Computed values

When the NbN-gated stack (high-k: 2.5 nm HfO2, IL: 0.4 nm SiO2) incorporating 3 N (O plane) and 4 Ir (contact plane) is calculated with GGA-PBE, the ideal work of adhesion is 5.45 J m-2.
We ran GGA-PBE on the WC–HfO2–SiO2 trilayer (HfO2 thickness 2 nm, SiO2 thickness 0.4 nm, cap-plane Sc count 1, O-plane N count 3) and found that its ideal work of adhesion is 6.96 J m-2.
We ran GGA-PBE on MOS stack (gate TaC, dielectric 2.75 nm HfO2, IL 0.5 nm SiO2) with 1 Nb and 3 Ru at the contact plane and 3 N at the O plane and found that its ideal work of adhesion is 5.26 J m-2.
When the Sc3Si5/Si interface at a doping concentration of 2.5 × 10²⁰ cm⁻³ is calculated with GGA-PBEsol, the ideal work of adhesion is 2.73 J m-2 and the Fermi level depth in the slab's bands is 0.020 eV.
We ran GGA-PBE on NiSi2 on Si, type A, doped to 3 × 10²⁰ cm⁻³ and found that its ideal work of adhesion is 2.25 J m-2.
When the Σ11(113) boundary in Ag decorated with both Be and Y is calculated with our DFT code (PBE), the ideal work of adhesion is 1.59 J m-2 and the excess volume per GB area ΔV/A is 0.850 Å.
When Rh/GaP(110) is calculated with GGA-PBEsol, the ideal work of adhesion is 5.54 J m-2 and the Fermi-level pinning factor S is 0.083.
When the type-B CoSi2/Si interface with Cu first and a doping concentration of 3 × 10²⁰ cm⁻³ is calculated with GGA-PBEsol, the ideal work of adhesion is 2.60 J m-2.
When the MoC-gated HfO2/SiO2 stack (t_HfO2 = 2.5 nm, t_SiO2 = 0.7 nm) with 2 cap-plane Sc and 1 contact-plane Nb atoms is calculated with GGA-PBE, the ideal work of adhesion is 4.90 J m-2.
When TiC metal gate on 2.1 nm HfO2 over a 0.7 nm SiO2 interfacial layer (3 O-plane and 4 contact-plane sites vacant, 3 N and 1 O incorporated in the second plane) is calculated with GGA-PBEsol, the ideal work of adhesion is 10.9 J m-2.
When the Cu Σ5(210) grain boundary co-doped with B and Zr is calculated with VASP (PBEsol), the ideal work of adhesion is 3.63 J m-2, the grain-boundary segregation energy E_seg is -1.76 eV per solute and the excess volume per GB area ΔV/A is 0.990 Å.
When the Rh/2-layer MgS/InP(110) stack is calculated with GGA-PBEsol, the ideal work of adhesion is 1.33 J m-2.
We ran GGA-PBE on Re Σ7(21-30) with B and C and found that its ideal work of adhesion is 5.13 J m-2, its embrittlement potency is -0.411 eV per solute, its segregation energy E_seg of the most weakly bound solute atom is -0.354 eV and its excess volume per GB area ΔV/A is 0.299 Å.
When a Σ5(100) twist boundary in copper decorated with titanium and zirconium is calculated with GGA-PBE, the ideal work of adhesion is 2.66 J m-2, the grain-boundary segregation energy E_seg is -0.886 eV per solute and the segregation energy E_seg of the most weakly bound solute atom is -0.796 eV.
We ran GGA-PBEsol on Ir/BaZrO3 (BO2 termination, ε = −2%, Ti-modified oxide surface) and found that its ideal work of adhesion is 3.33 J m-2.
We ran GGA-PBE on the TiN metal gate on 1.8 nm HfO2 over 0.4 nm SiO2 (cap plane: 1 Al, oxygen plane: 2 N, contact plane: 4 Hf) and found that its ideal work of adhesion is 7.19 J m-2.
We ran GGA-PBEsol on ZrN on 1.8 nm HfO2 and 0.7 nm SiO2, oxygen plane with 3 N, contact plane with 4 Hf, second plane with 2 C and found that its ideal work of adhesion is 8.51 J m-2.
When the Cu Σ5(210) GB with Y is calculated with GGA-PBE, the ideal work of adhesion is 2.49 J m-2, the grain-boundary segregation energy E_seg is -1.82 eV per solute, the embrittlement potency is -0.278 eV per solute and the segregation energy E_seg of the most weakly bound solute atom is -1.82 eV.
We ran VASP (PBEsol) on Cu Σ5(210) with C and Y and found that its ideal work of adhesion is 2.65 J m-2, its grain-boundary segregation energy E_seg is -1.65 eV per solute and its excess volume per GB area ΔV/A is 1.11 Å.
When HfN on 2.6 nm HfO2 and 0.5 nm SiO2, oxygen plane with 2 C and 1 N, second plane with 2 vacant is calculated with GGA-PBE, the ideal work of adhesion is 5.57 J m-2.
When the Ir Σ5(210) CSL boundary with two atoms of hafnium is calculated with VASP (PBEsol), the ideal work of adhesion is 5.60 J m-2, the grain-boundary segregation energy E_seg is -0.641 eV per solute and the embrittlement potency is 0.030 eV per solute.
We ran GGA-PBEsol on Ir/Si(110) and found that its ideal work of adhesion is 6.70 J m-2.